First-principles data

Task: estimate the r²SCAN result for SnGa3Rh4La2 (space group P-4m2) (remark: metallic, and in good metals electrons carry most of the heat).
Answer: bulk/shear modulus ratio 4.26, P-wave velocity VP 4.34 km s⁻¹, S-wave velocity VS 1.83 km s⁻¹, vm 2.07 km s⁻¹, Debye characteristic temperature 229 K and theoretical minimum κL 0.61 W/(m·K)

Task: estimate the r²SCAN result for Ga5Mo (space group R-3c) (remark: metallic, and in good metals electrons carry most of the heat).
Answer: bulk/shear modulus ratio 1.79, P-wave velocity VP 4.95 km s⁻¹, S-wave velocity VS 2.80 km s⁻¹, vm 3.11 km s⁻¹, Debye characteristic temperature 370 K and theoretical minimum κL 0.93 W/(m·K)